Simulation summary

Crystal & Symmetry & System & Functional & Remark & Result \\
\hline
non-crystalline In-Ga oxide of metal composition In:Ga = 2:1 & - & O atom (bonded to 4 In at 2.12 to 2.25 Å), defect-free, melt-quenched sample 4 & HSE06 on r²SCAN geometries & such values missed their lab check; a learned potential made the glass; the sign means little, as η is near 1 & quadrupole coupling C_Q of ¹⁷O -2.67 MHz \\
amorphous Ta2O5 with 4.7 OH per nm² & - & C atom (bonded to 3 H and C) of intact adsorbed EtSH, coverage 0.79 per nm² & r²SCAN+rVV10 & one small patch, and a learned potential made the glass; the surface is metastable, as it has a lower form & bond length C-H 1.09 Å; bond length C-C 1.52 Å; height above the adsorbate-free surface's top heavy atom -1.3 Å \\
gaseous InMe(NH2) & - & name: amido(methyl)indium & binary-encounter-Bethe (BEB) theory on G0W0 levels//ωB97X-D3(BJ) & not checked against measurements & electron energy at the peak of the ionization cross section 72 eV \\
Ni at the Σ5 (001) twist boundary in face-centred cubic Cu & - & most energetically favourable site, 1 impurity atom per 0.64 nm² & DFT-r2SCAN & - & shortest Ni-Cu distance from the solute 2.46 Å; Bader charge of the Ni solute -0.08 e; Voronoi volume of the Ni solute 11.3 Å³ \\
AlN(0001) with 0.75 F per top-layer Al atom & - & surface Al atom (bonded to 3 N and F; 1.8 Å below the adsorbate-free surface's top heavy atom) beside intact adsorbed InMe3, adsorbed at an areal density of 1.00/nm² & PBEsol ΔSCF on r²SCAN+rVV10 geometries & its lab check passed, but had no case like this; the slab has an unscreened polarization field; partly dissociated, with a bond stretched by over 18%; the slab's own field lowers the top's lines by roughly 0.55 eV against the substrate's; its calibration, in a metal, may not carry over; at best metastable, as a reacted form is lower; a bond of the surface opens & core-level Al 2p3/2 binding energy (from the vacuum level of the adsorbate-free surface, calibrated to one measured line) 80.71 eV \\
SiBCN glass (H atomic fraction 8%, model stoichiometry Si28B24N54C8H10) & - & reaction B-C + CH3OH → B-OCH3 + H-C of one molecule with one B-C bond, at one 1.65 Å bond picked for a low transition state, with the attacked B bonded to 2 N and 1 C, and the leaving C to 3 B and 1 Si at angles of 103°, 113° and 117° to the bond, with the molecule beside it, before it reacts & r²SCAN+rVV10 & the glass is a bond-switching model & Bader charge of the attacked B 2.15 e; Bader charge of the leaving C -2.59 e; Bader charge of the molecule's O -1.24 e; Bader charge of the transferred H 0.65 e \\
Ir & Fm-3m & randomly distributed substitutional V on Ir sites, N_defects/N_sites = 12.0/100 & DFT-PBEsol & - & shortest distance from V to the nearest V 2.70 Å; shortest distance from V to the nearest Ir 2.56 Å; shortest distance from Ir to the nearest Ir 2.61 Å \\
C-doped InSb (F-43m, 9.0×10²⁰ cm⁻³, 6.25% of Sb sites substituted) & - & neutral dopants in a periodic supercell, lattice constants fixed at the undoped r2SCAN+rVV10 values, without SOC & HSE06 on r²SCAN geometries & not checked against measurements & Fermi level below the valence band edge (undoped host with as many holes in jellium) 0.316 eV \\
vapor-phase ligand metathesis of HfCl4 with In(CH3)3 giving Hf(CH3)Cl3 and In(CH3)2Cl & - & - & ωB97X-D3(BJ) & - & Hf-C distance (new bond in the first product) 2.17 Å; Hf-C Mayer bond order (new bond in the first product) 1.10; Hirshfeld charge on the Hf in the first product 0.68 e; In-Cl distance (new bond in the second product) 2.36 Å; In-Cl Mayer bond order (new bond in the second product) 0.92; Hirshfeld charge on the In in the second product 0.62 e \\
Al(Me-amd)I2 on NiAl(110) terminated by both Al and Ni & - & Me-amd: N,N'-dimethylacetamidinate & rev-vdW-DF2 & this method missed its lab check on binding energies; some starts fell apart, so it may be short-lived & harmonic free energy of adsorption at 10 Pa (200 °C) -0.11 eV; harmonic free energy of adsorption at 10 Pa (300 °C) 0.23 eV \\
α-quartz SiO2 & P3221 & C on O's site next to interstitial Li, net spin 1 μB at charge +2 and 2 μB at charge +1, in a metastable form at charge +2 & DD-r²SCAN & one charge is never the lowest (negative U); it has rearranged away from the named sites; the pair isn't bound at some charges; such values missed their lab check & vertical emission energy if radiative (electron capture at charge +2) 7.16 eV; vertical photoionization energy (electron release from charge +1) 10.12 eV; vertical emission energy if radiative (hole capture at charge +1) 0.46 eV; vertical photoionization energy (hole release from charge +2) 3.42 eV \\
the aqueous conversion of [Sn(C2H3O2)(OH)(H2O)2] (seesaw, singlet, ligand bound by 1 carboxyl O) to [Sn(C2H3O2)(OH)(H2O)] (trigonal pyramidal, singlet, ligand bound by 1 carboxyl O) & - & balanced by liquid water; ligand, in any protonation state: acetate & ωB97M-V/SMD//B3LYP-D4 with 12 explicit outer waters and a learned potential's vibrations & not checked against measurements; unsure by about 10 kJ/mol & standard Gibbs energy change at 25 °C 4.0 kJ/mol \\
H3PO4-assisted hydrolysis of the Si–N bond in the SiCN cluster model SiF3-NHSi(CH3)3 in aqueous solution & - & associative alternative to the lowest reaction path identified, at 1 M etchant with 3 more explicit waters & ωB97M-V/C-PCM//B3LYP-D4 & this method missed its lab check; ωB97M-V's Si-N barriers are far below those from measured etch rates & Gibbs energy barrier at 25 °C (largest rise from the reactants or any minimum reached first) 69.8 kJ/mol \\
one additional Cl atom incorporated in an amorphous Ru70Ta30 matrix & - & in one cell, at the most stable site, with nearby atoms Ru 2.30, Ru 2.35, Ru 2.41, Ta 2.51, Ta 2.59, Ru 2.74, Ta 3.00, Ta 3.06 Å away & DFT-r2SCAN & a most stable site has a host atom moved to another place, and a lower one may have been missed; a learned potential made the glass & vibrational frequency of Cl in the fixed host (lowest of three modes) 177 cm⁻¹; vibrational frequency of Cl in the fixed host (middle of three modes) 242 cm⁻¹; vibrational frequency of Cl in the fixed host (highest of three modes) 316 cm⁻¹ \\
amorphous multicomponent oxide with In, Ga and Zn cations in a mole ratio of 1:2:1 & - & O atom (bonded to 2 In and 1 Ga; 3.12 Å from the defect) at an O vacancy holding one H (charge -1; as H on metal; the missing O was bonded to 2 In and 1 Ga; nearest metals Zn at 1.6 Å, Ga at 1.7 Å, In at 2.3 Å, In at 2.5 Å and In at 3.7 Å) & DFT-r2SCAN & not checked against measurements; a learned potential made the glass; metals trap two of the electrons, and in HSE06 such forms are almost never as stable as charge +1; without the cell's charged background, about 0.2 eV higher per unit of positive charge; with the core hole its sign may differ & initial-state O 1s binding-energy shift (relative to its element's mean in the defect-free film) -0.16 eV; initial-state O 1s binding-energy shift (relative to the same atom without the defect) 0.03 eV \\
rutile (TiO2) & - & iridium substituting for titanium (IrTi), net spin moment: 3 μB for charge +2, 2 μB for charge +1 & DFT-HSE06 & depends on the cell's size; such energies were too low in their lab check & vertical emission energy if radiative (electron capture at charge +2) 1.53 eV; vertical photoionization energy (electron release from charge +1) 3.22 eV \\
an O vacancy with added H near the interface of amorphous Al2O3 on amorphous SiO2 & - & 1.2 Å into the amorphous Al2O3 from interface 2 & DFT-HSE06 & one site in one model & net spin moment (charge state -1) 0.00 μB; length of the H atom's shortest bond, to Al (charge state -1) 1.616 Å; intrinsic atomic orbital (IAO) charge of the H atom (charge state -1) -0.26 e \\
4H-SiC & - & magnesium–phosphorus complex (MgSi–PC), 4H polytype, charge 0, Cs but nearly C3v symmetry, local vibrational mode: the 3rd highest of 4, mostly of atoms other than the defect's Mg, in a phonon gap & PBEsol at r²SCAN's lattice & its lab check passed, but had no case like this & harmonic wavenumber 701 cm-1 \\
atomic N adsorbed on bare tetragonal SrTiO3(001), TiO2-ended & - & areal density of adsorbates: 0.83 nm⁻² & r²SCAN+rVV10 & the real surface's reconstruction is left out; a bond of the surface opens & deformation energy of the surface 2.76 eV; interaction energy of the deformed adsorbate and surface -5.22 eV; nonlocal dispersion term of the adsorption energy -0.09 eV; zero-point energy change on adsorption 0.10 eV; highest harmonic wavenumber of the adsorbate 1240 cm-1 \\
glassy In2O3 & - & In atom (bonded to 6 O; 2.61 Å from the defect) at interstitial H (charge +1; as a hydroxyl; nearest metals In at 2.6 Å, In at 2.6 Å, In at 2.6 Å, In at 2.7 Å and In at 2.8 Å) & DFT-r2SCAN & such values missed their lab check, which had only other elements; a learned potential made the glass & quadrupole coupling C_Q of ¹¹⁵In 157 MHz; field-gradient asymmetry η 0.38 \\
non-crystalline In-Ga oxide of metal composition In:Ga = 1:2 & - & 15 non-hydroxyl O atoms (those within 4 Å of the defect) at interstitial H (charge +1; as a hydroxyl; nearest metals Ga at 2.3 Å, Ga at 2.4 Å, In at 2.5 Å, Ga at 3.0 Å and In at 3.0 Å) & DFT-r2SCAN & not checked against measurements; a learned potential made the glass; without the cell's charged background, about 0.2 eV higher per unit of positive charge & mean initial-state O 1s binding-energy shift (relative to the same atoms without the defect) 0.09 eV \\
hydroxylated α-Al2O3(0001), with 15.3 bridging OH per nm² & - & C atom (in C5O5W; bonded to O and W; C-O 1.15 Å, C-W 2.04 Å; one of 4 alike) of the adsorbed product of the step W(CO)6 → W(CO)5* + CO, coverage 0.73 per nm² & PBEsol ΔSCF on r²SCAN+rVV10 geometries & its lab check passed, but had no case like this; the product may have lower forms & core-level C 1s binding energy (from the vacuum level of the adsorbate-free surface, calibrated to one measured line) 291.21 eV \\
interstitial H in amorphous InGaZnO4 & - & 168-atom sample no. 5, Fermi level at the conduction band minimum, against ½H2 & DFT-HSE06 & a learned potential made the glass; not checked against measurements & formation energy at the most stable site (charge -1, counting only the hydride at -1) 0.47 eV \\
zinc-blende GaAs & - & silicon–lithium complex (Si_As–Li_i), q = 0, C3v & RPBE at r²SCAN's lattice & - & bond length Li-Si (at the defect, 64-site cell, one k-point) 2.469 Å; mean distance from Si to 4 Ga neighbours (for the defect's Si, 64-site cell, one k-point) 2.397 Å \\